Simulation summary

* trigonal GaAlN2 (space group P3m1): PBEsol+D3 theoretical direct band gap 2.633 eV
* orthorhombic Mg2Zn3O5 (space group Imm2): HSE06@PBE theoretical direct band gap 3.229 eV; vs experiment: Zn0.6Mg0.4O (alloy, wurtzite, P63mc): optical gap 4.35 eV (film, 298 K, approximate, excitonic absorption edge, barrier layers, optical transmittance)